Calculated properties

DFT-PBEsol predicts that VWMoGe₆ (Fmm2) has a formation enthalpy of -0.17 eV/atom. r²SCAN+rVV10 predicts that SnZnSSe (P3m1) has a formation enthalpy of -0.58 eV/atom. DFT-PBEsol predicts that IrRh6Co7 (P3m1) has a formation enthalpy of 0.07 eV/atom. DFT (LDA) predicts that a 2D slab of Cu₂Sb₂Se₅ (C2/m) (1L nanosheet) (remark: doubtful: it includes the strain energy of another functional's geometry) has a formation enthalpy of 0.02 eV/atom.